[r2SCAN] RuAgSn4 in Fmmm, No. 69, neutral Ag on the Sn site (Ag_Sn) (site 1 of 2), 24-atom cell, chemical potentials of the pure elements: formation energy = 0.78 eV